Computed values

[optB88-vdW//r2SCAN+rVV10] a-SiO₂ with an OH site density of 4.1 sites/nm², reaction O-H* + Hf(MeCp)2Me(OMe) → O-Hf(MeCp)2(OMe)* + CH4 (Hf(MeCp)2Me(OMe) = methoxo(methyl)bis(methylcyclopentadienyl)hafnium) at a full inhibitor layer of acetic acid (bound by AcOH + OH* → C2H3O2* + H2O; 3.4 per nm²), less one molecule per cell,, A = 1.45 nm² per cell (remark: not checked against measurements; one patch of a glass that a learned potential made; the slab has a lower form): energy of the transition state with respect to the separated reactants = -0.30 eV, activation barrier from the adsorbed state = 1.03 eV, shift of the transition-state energy by the inhibitor, inhibited less uninhibited surface, each at its best site = 0.76 eV, ΔE, separated reactants → adsorbed products = -2.62 eV, ΔEr for non-interacting reactants going to non-interacting products = -2.39 eV
[r2SCAN+rVV10] bare Ru(0001), reaction Ru(tmm)(CO)3 → Ru(tmm)(CO)2* + CO* (Ru(tmm)(CO)3 = tricarbonyl(trimethylenemethane)ruthenium) at a full inhibitor layer of aniline (bound by aniline → C6H6N* + ½ H2; 1.9 per nm²), 1.57 nm² cell (remark: not checked against measurements): energy of the transition state with respect to the separated reactants = -3.72 eV, activation barrier from the adsorbed state = 0.11 eV, shift of the transition-state energy by the inhibitor, inhibited less uninhibited surface, each at its best site = 0.22 eV, ΔE, separated reactants → adsorbed products = -4.05 eV
[optB88-vdW//r2SCAN+rVV10] amorphous Si₃N₄ with 4.3 NH₂ and 4.3 NH per 100 Å² of surface, reaction Ru(dmbd)(CO)3 → RuC9H10O3(NH2)* (in which the surface's Si-N bond parts, with what it took from the surface in brackets; Ru(dmbd)(CO)3 = tricarbonyl(2,3-dimethylbutadiene)ruthenium) at a full inhibitor layer of acetic acid (bound by AcOH + NH2* → C2H3O2* + NH3; 4.3 per nm²), less one molecule per cell,, A = 1.16 nm² per cell (remark: not checked against measurements; an unconfirmed saddle; its edge-sharing tetrahedra may be unusually reactive; one patch of a glass that a learned potential made; the slab has a lower form): energy of the transition state with respect to the separated reactants = 0.79 eV, activation barrier from the adsorbed state = 1.75 eV, shift of the transition-state energy by the inhibitor, inhibited less uninhibited surface, each at its best site = -0.06 eV